| crystal | space group | case | functional | remark | result |
|---|---|---|---|---|---|
| monoclinic titanium tin antimonide (Ti<sub>3</sub>Sn<sub>2</sub>Sb<sub>2</sub>) | C2/m | - | DFT-PBEsol | - | mean atomic volume 21.9 Å3/atom |
| trigonal cadmium zinc oxide (CdZn<sub>5</sub>O<sub>6</sub>) | P3m1 | Ni at the Zn position (site 1 of 5), 1/15 substitution | DFT-r2SCAN | doubtful: it includes the strain energy of another functional's geometry | substitutional energy 2.01 eV |
| tetragonal Rb<sub>2</sub>FBr | P4/mbm | - | DFT-PBE | - | cell length a 8.108 angstrom; cell parameter along the c axis 3.937 angstrom; mass per unit volume 3.462 g cm⁻³; mean distance to the closest neighbouring atom 2.965 angstrom; avg. distance from Br to its 14 NNs 3.780 angstrom |
| YTaSi2 | Pmc21 | Hf substituting for Ta, 12.5% Hf | revTPSS | - | density of states within about 0.4 eV of the Fermi energy 0.342 states/eV per atom |